1. cobalt phosphoselenide (P21/c), -1.2% biaxial strain in the (100) plane: PBEsol+DMFT largest paramagnetic-state d-shell local moment at long times 0.000 μB, instantaneous d-shell moment (maximum over sites) 1.304 μB
2. Lu5TiZn6 intermetallic (Immm), on the lattice of Y5TiZn6: PBEsol+DMFT (remark: doubtful: the result may owe much to the strain of another method's geometry) largest paramagnetic-state d-shell local moment at long times 1.234 μB, instantaneous d-shell moment (maximum over sites) 2.006 μB
3. barium vanadium tin oxide (BaV2SnO6) (P4/mmm): PBEsol+DMFT largest paramagnetic-state d-shell local moment at long times 0.447 μB, instantaneous d-shell moment (maximum over sites) 1.594 μB, m*/m_band 1.673
4. lanthanum palladium platinum germanide (LaPdPtGe2) (I-4m2): PBEsol+DMFT largest paramagnetic-state d-shell local moment at long times 0.019 μB, instantaneous d-shell moment (maximum over sites) 0.741 μB, m*/m_band 1.007
5. Cr3As (Pm-3n): PBEsol+DMFT largest paramagnetic-state d-shell local moment at long times 0.217 μB, instantaneous d-shell moment (maximum over sites) 1.971 μB, m*/m_band 1.304
6. Co3Ga intermetallic (Cmcm): PBEsol+DMFT largest paramagnetic-state d-shell local moment at long times 0.931 μB, instantaneous d-shell moment (maximum over sites) 1.642 μB, m*/m_band 2.232
7. barium nickel oxide (Ba6Ni5O15) (R32): PBEsol+DMFT largest paramagnetic-state d-shell local moment at long times 1.924 μB, instantaneous d-shell moment (maximum over sites) 1.950 μB
8. gadolinium manganese silicide (GdMnSi) (P4/nmm), +1% biaxial strain in the (100) plane, other dimensions held: PBEsol+DMFT largest paramagnetic-state d-shell local moment at long times 2.006 μB, instantaneous d-shell moment (maximum over sites) 2.657 μB
9. vanadium manganese silicide (VMn2Si) (P4/mmm), -1.5% biaxial strain in the (001) plane: PBEsol+DMFT largest paramagnetic-state d-shell local moment at long times 0.373 μB, instantaneous d-shell moment (maximum over sites) 1.879 μB, m*/m_band 1.455
10. Co2PtCu2 intermetallic (R-3m), on the lattice of Co2NiCu2: PBEsol+DMFT largest paramagnetic-state d-shell local moment at long times 0.810 μB, instantaneous d-shell moment (maximum over sites) 1.599 μB, m*/m_band 2.102
11. ordered Ba0.5Ca0.5Mn2As2 (Pm): PBEsol+DMFT (remark: not the ground state) largest paramagnetic-state d-shell local moment at long times 3.095 μB, instantaneous d-shell moment (maximum over sites) 3.357 μB
12. Mo2IrPt5 intermetallic (Amm2): PBEsol+DMFT largest paramagnetic-state d-shell local moment at long times 0.214 μB, instantaneous d-shell moment (maximum over sites) 1.792 μB, m*/m_band 1.069
13. Nb4GaC2P (P-6m2): PBEsol+DMFT largest paramagnetic-state d-shell local moment at long times 0.055 μB, instantaneous d-shell moment (maximum over sites) 1.693 μB, m*/m_band 1.068
14. TaMnPd6 (P4/mmm), at 15 GPa: PBEsol+DMFT largest paramagnetic-state d-shell local moment at long times 4.057 μB, instantaneous d-shell moment (maximum over sites) 4.136 μB
15. NiGe2 (C2/m), +3% uniaxial strain along [100], other dimensions held: PBEsol+DMFT largest paramagnetic-state d-shell local moment at long times 0.037 μB, instantaneous d-shell moment (maximum over sites) 1.000 μB, m*/m_band 1.123
16. cobalt aluminum silicide (Co3Al3Si) (R-3m): PBEsol+DMFT largest paramagnetic-state d-shell local moment at long times 0.231 μB, instantaneous d-shell moment (maximum over sites) 1.311 μB, m*/m_band 1.480
17. lanthanum ruthenium silicide (La3RuSi) (Pm-3m): PBEsol+DMFT largest paramagnetic-state d-shell local moment at long times 0.025 μB, instantaneous d-shell moment (maximum over sites) 1.427 μB, m*/m_band 1.011
18. FeCo7 intermetallic (Fmmm): PBEsol+DMFT largest paramagnetic-state d-shell local moment at long times 1.893 μB, instantaneous d-shell moment (maximum over sites) 2.432 μB
19. layered lithium niobite, -1.5% uniaxial strain along [1-100]: PBEsol+DMFT largest paramagnetic-state d-shell local moment at long times 0.036 μB, instantaneous d-shell moment (maximum over sites) 1.510 μB
20. FeGa12 (Im-3): PBEsol+DMFT largest paramagnetic-state d-shell local moment at long times 0.506 μB, instantaneous d-shell moment (maximum over sites) 1.901 μB, m*/m_band 1.252
21. Co2Pt4Ni3 (C2/m): PBEsol+DMFT largest paramagnetic-state d-shell local moment at long times 1.427 μB, instantaneous d-shell moment (maximum over sites) 1.845 μB, m*/m_band 2.640
22. PtPd3Ni4 intermetallic (I4/mmm): PBEsol+DMFT largest paramagnetic-state d-shell local moment at long times 0.490 μB, instantaneous d-shell moment (maximum over sites) 1.060 μB, m*/m_band 2.138
23. Cs2LiRuC6N6 (Fm-3m): PBEsol+DMFT largest paramagnetic-state d-shell local moment at long times 0.747 μB, instantaneous d-shell moment (maximum over sites) 1.522 μB
24. Ni2SiS4 (Fd-3m): PBEsol+DMFT (remark: doubtful: the run may have ended in a false, metastable or unconverged electronic or spin state) largest paramagnetic-state d-shell local moment at long times 0.805 μB, instantaneous d-shell moment (maximum over sites) 1.254 μB, m*/m_band 2.911